Simulation summary

Si-site Sn in β-Si3N4 (charge -2, Sn relaxed off the site, like an interstitial beside a vacancy, no free-carrier scattering, 1e20 defects/cm³) was studied in HSE06 (partly with r2SCAN force constants) + T-matrix and Boltzmann transport (remark: the same calculation in r2SCAN missed its lab check on dopants that give free carriers; the defect's scattering is probably a little low; this method makes the pure crystal's conductivity far too high), where its κ_lat perpendicular to c at room temperature equals 50.9 W m-1 K-1 and its lattice thermal conductivity along the c axis at room temperature equals 86.8 W m-1 K-1. Ga-site Ta in monoclinic Ga2O3 (octahedral Ga site, charge +2, no free-carrier scattering, averaged over directions) was studied in PBEsol (partly with r2SCAN force constants) + T-matrix and Boltzmann transport (remark: the same calculation in r2SCAN missed its lab check on dopants that give free carriers; the defect's scattering is probably a little low), where its phonon thermal conductivity at room temperature and a defect density of 1 × 10¹⁷ cm⁻³ equals 17.0 W m-1 K-1, its lattice thermal conductivity (LTC) with 1 × 10^18 defects/cm^3 at room temperature equals 16.9 W m-1 K-1, its lattice heat conductivity for 1 × 10¹⁹ defects per cubic centimeter at room temperature equals 16.1 W m-1 K-1, its lattice thermal conductivity at room temperature for a defect concentration of 1 × 10²⁰ cm⁻³ equals 12.4 W m-1 K-1 and its phonon thermal conductivity at room temperature and a defect density of 1 × 10²¹ cm⁻³ equals 6.47 W m-1 K-1.